Computed values

Calculations on In on Ga's site next to Mg on Ga's site in beta-Ga2O3 [C2/m] (charge 0, spin 1/2, on the Ga site with 6 O at a mean 2.00 Å and the Ga site with 6 O at a mean 2.00 Å, about C1 symmetry, nucleus: O with 2 Ga at 1.91 to 2.09 Å and 1 Mg at 2.13 Å, with the most spin) with PBEsol on HSE06 geometries yield a ¹⁷O A_iso of -21.4 MHz, a ¹⁷O anisotropic hfi parameter (A∥ − a)/2 of -76.0 MHz, a ¹⁷O CQ of -6.21 MHz and a net unpaired spin inside the atomic Voronoi polyhedron of 0.522 electrons.
With DFT-HSE06, we obtain for a Tc dopant on a Ti site in rutile (TiO2) (charge -1, spin 1, about D2h symmetry, nucleus: O with 2 Ti at 1.87 to 1.94 Å and 1 Tc at 2.05 Å, 2.05 Å from the atom with the most spin, mean of 4 alike) a ¹⁷O A_iso of -0.42 MHz, a ¹⁷O anisotropic hfi parameter (A∥ − a)/2 of -2.56 MHz, a ¹⁷O CQ of -2.63 MHz, an asymmetry parameter η of 0.65, a net unpaired spin inside the atomic Voronoi polyhedron of 0.038 electrons and a Np↑ − Np↓ in the atom's PAW sphere of 0.018 electrons.
With DFT-HSE06, we obtain for an O vacancy adjacent to a Mg dopant on a Zr site in m-ZrO2 (charge -1, spin 1/2, on the O site with 3 Zr at a mean 2.09 Å, about C1 symmetry, nucleus: O with 4 Zr at 2.16 to 2.28 Å, 2.23 Å from the atom with the most spin) a ¹⁷O A_iso of -6.97 MHz, a ¹⁷O anisotropic hfi parameter (A∥ − a)/2 of -1.49 MHz, a ¹⁷O CQ of -0.60 MHz, an asymmetry parameter η of 0.89, a net unpaired spin inside the atomic Voronoi polyhedron of 0.011 electrons and a s-orbital spin population in the atom's PAW sphere of 0.001 electrons.
Calculations on a Ta dopant on a Hf site in ZrHfO4 [No. 7] (polar orthorhombic phase, Hf and Zr in alternate (001) planes, charge 0, spin 1/2, about C1 symmetry, nucleus: O with 1 Ta at 2.04 Å, 1 Zr at 2.14 Å and 1 Hf at 2.15 Å, 2.04 Å from the atom with the most spin) with DD-PBE0 on HSE06 geometries yield a ¹⁷O A_iso of 3.89 MHz, a ¹⁷O anisotropic hfi parameter (A∥ − a)/2 of -3.66 MHz, a ¹⁷O CQ of 2.62 MHz and a net unpaired spin inside the atomic Voronoi polyhedron of 0.041 electrons.
With r2SCAN on HSE06 geometries, we obtain for an Ir dopant on a Ge site in rutile GeO2 (charge +1, spin 1, about D2h symmetry, nucleus: O with 3 Ge at 1.88 to 1.92 Å, 3.46 Å from the atom with the most spin, mean of 4 alike) (remark: in a test radical the isotropic part was over 25% off the all-electron value) a ¹⁷O A_iso of -2.21 MHz and a ¹⁷O anisotropic hfi parameter (A∥ − a)/2 of -0.48 MHz.
Calculations on a Te dopant on an O site in monoclinic HfO2 (charge +1, spin 1/2, on the O site with 3 Hf at a mean 2.08 Å, about C1 symmetry, nucleus: O with 3 Hf at 2.05 to 2.16 Å, 3.18 Å from the atom with the most spin) with DD-PBE0 on HSE06 geometries (remark: this charge is never the stable one) yield a ¹⁷O A_iso of -9.03 MHz, a ¹⁷O anisotropic hfi parameter (A∥ − a)/2 of -3.42 MHz, a ¹⁷O CQ of -0.93 MHz and a net unpaired spin inside the atomic Voronoi polyhedron of 0.033 electrons.
Calculations on a Cd dopant on a Mg site in rock-salt MgO (charge +1, spin 1/2, about D2h symmetry, nucleus: O with 6 Mg at 2.07 to 2.12 Å, 2.94 Å from the atom with the most spin, mean of 4 alike) with r2SCAN on HSE06 geometries (remark: in a test radical the isotropic part was over 25% off the all-electron value) yield a ¹⁷O A_iso of -1.21 MHz and a ¹⁷O anisotropic hfi parameter (A∥ − a)/2 of -1.83 MHz.
With r2SCAN on HSE06 geometries, we obtain for Ca on Y's site in cubic Y2O3 [Ia-3] (charge 0, spin 1/2, on the Y site with 6 O at a mean 2.28 Å, about C1 symmetry, nucleus: O with 4 Y at 2.27 to 2.35 Å, 2.82 Å from the atom with the most spin) (remark: a lower, rearranged state exists; in a test radical the isotropic part was over 25% off the all-electron value) a ¹⁷O A_iso of -13.3 MHz and a ¹⁷O anisotropic hfi parameter (A∥ − a)/2 of -15.5 MHz.